DFT results

We ran HSE06 on N on O's site next to Zr on Si's site in α-quartz SiO2 (P3221) (in its lowest form at each charge) (remark: depends on the cell's size; energies and stresses disagree on it; not checked against measurements) and found that its relaxation volume (charge +1, Fermi level at the valence band top) is 7.2 Å³ and its relaxation volume (charge +1, Fermi level at the conduction band bottom) is 24.1 Å³.

We ran r²SCAN+rVV10//rev-vdW-DF2 on chd adsorbed on Si/Ti-terminated Ti5Si3(0001) (chd: 1,3-cyclohexadiene) (remark: the same calculation in rev-vdW-DF2 missed its lab check on binding energies; run without spin, with rev-vdW-DF2's change with spin added; the program warned about an electronic state) and found that its harmonic free energy of adsorption at 10 Pa (200 °C) is -1.26 eV, its harmonic free energy of adsorption at 10 Pa (300 °C) is -0.96 eV and its harmonic free energy of adsorption at 10 Pa (400 °C) is -0.67 eV.